DFT results

Calculations on C$_{10}$H$_{14}$N$_2$O$_4$Se [No. 4] with HSE yield a calculated minimum direct band gap of 4.09 eV and a calculated energy gap including spin-orbit interaction of 4.03 eV. Calculations on Ca$_3$GaN$_3$ [No. 64] with r²SCAN yield a calculated minimum direct band gap of 2.56 eV. Calculations on Cs2HgGeS4 [C2] with HSE yield a calculated minimum direct band gap of 3.23 eV, a calculated energy gap including spin-orbit interaction of 3.14 eV and a calculated direct band gap with SOC of 3.21 eV. Calculations on Bi$_2$Na$_2$Rb$_3$Tl [No. 156] with HSE yield a calculated minimum direct band gap of 1.06 eV, a calculated energy gap including spin-orbit interaction of 0.39 eV and a calculated direct band gap with SOC of 0.47 eV. With HSE, we obtain for Cs$_2$Na$_3$O$_4$Tl [No. 14] a calculated minimum direct band gap of 2.93 eV, a calculated energy gap including spin-orbit interaction of 2.93 eV and a calculated direct band gap with SOC of 2.93 eV. Calculations on CrRbSe$_2$ [No. 160] with r²SCAN yield a calculated minimum direct band gap of 1.56 eV. Calculations on Br$_6$LiNa$_2$Np [No. 146] with r2SCAN+rVV10 yield a calculated minimum direct band gap of 1.90 eV and a calculated energy gap including spin-orbit interaction of 1.85 eV. With r2SCAN+rVV10, we obtain for KTl2YBr6 [R3] a calculated minimum direct band gap of 4.33 eV and a calculated energy gap including spin-orbit interaction of 3.91 eV.